Simulation summary

| Formula | Space group | Method | Mass per unit volume [g/cm3] | E_compound − E_competing phases [meV atom⁻¹] | Cohesive energy [eV atom⁻¹] |
|---|---|---|---|---|---|
| Mg2ZnTe3 | Imm2, orthorhombic | r²SCAN+rVV10 | 4.35 | 15 | 2.99 |
| orthorhombic ZnGeN2 | - | r²SCAN | 6.05 | -231 | 4.04 |